Within rev-vdW-DF2, the band of the wag of OH2 bonded to Mg (mixed with the rock of OH2 bonded to Mg; skeletal bend at Si bonded to four O; one mode per cell) at the reacting site before the step Mg-O-H* + Hf(NMe2)4 → Mg-O-Hf(NMe2)3* + HNMe2 (earlier: MgCp2 binds at O-H and loses Cp as CpH, then H2O replaces the grafted group's Cp with OH, releasing CpH) on (101) surface of α-cristobalite SiO2 with 4.9 Q³ silanols/nm² (simulation cell of 1.6 nm²) (remark: not checked against measurements; other bonds also changed, which the equation doesn't show) is found to have an IIR per cell (E ⊥ surface) of 25 km/mol.